HSE06 gives PtRaBr6 (R-3m, #166) a calculated minimum vertical band gap of 2.074 eV, a harmonic mean of the directional hole effective masses of 1.523 m0, a G_H of 5.20 GPa, a polycrystalline Young's modulus (Hill) of 13.25 GPa, a C11 of 8.06 GPa and a C12 of 4.68 GPa.